When rhombohedral LaPd2Sn in R-3m is calculated with DFT-PBEsol, the formation energy is -0.83 eV/atom.
We ran DFT-PBEsol on In2Ga3AlP2As4 in P1 and found that its formation energy is -0.29 eV/atom.
When B20 PtAl is calculated with DFT (LDA) (remark: doubtful: it includes the strain energy of another functional's geometry), the formation energy is -1.11 eV/atom. Experiment gives it a formation enthalpy of -47.95 kcal/mol (298 K).
We ran DFT-PBEsol on monoclinic BaSr2Pb3Se6 in C2/m and found that its formation energy is -1.29 eV/atom.
We ran DFT-r2SCAN on orthorhombic SrMnIrAs2 in F222 and found that its formation energy is -0.76 eV/atom.
We ran DFT-HSE06 on cubic Sc4Sb3Se in Pm-3m (remark: doubtful: it includes the strain energy of another functional's geometry) and found that its formation energy is -1.28 eV/atom.
When tetragonal LuCoSi in P4/nmm is calculated with SOGGA, the formation energy is -0.84 eV/atom.
When monoclinic MgHgZnSe3 in Cm is calculated with DFT-r2SCAN, the formation energy is -0.84 eV/atom.